Calculations on fluorine on the oxygen site in wurtzite BeO with HSE06 (remark: this charge state isn't settled) yield a d_min(F–Be), q = -3 of 1.59 Å and a F off-site displacement, q = -3 of 0.93 Å.